WC gives Y2PtPdP2 in P-6m2 a density of states within about 0.2 eV of the Fermi level of 0.389 states/eV per atom.